Simulation summary

| Crystal | Symmetry | System | Theory | Remark | Result |
|---|---|---|---|---|---|
| wurtzite ZnO | P63mc | F on O's site next to Mg on Zn's site | hybrid DFT (HSE06) | - | binding energy (positive if they attract) (Fermi level at the valence band's top) 0.06 eV; binding energy (positive if they attract) (Fermi level at mid-gap) 0.06 eV; binding energy (positive if they attract) (Fermi level at the conduction band's bottom) 0.06 eV; binding energy (positive if they attract) (between neutral defects) 0.06 eV |
| wurtzite GaN | - | pair made of a B-on-Ga substitution and a F interstitial | DFT (r2SCAN) | B_Ga–F_i can rearrange into a lower defect; F_i can rearrange into a lower defect | binding energy (positive if they attract) (B_Ga(0) + F_i(0) → B_Ga–F_i(0)) 1.16 eV; binding energy (positive if they attract) (B_Ga(0) + F_i(-1) → B_Ga–F_i(-1)) -0.02 eV |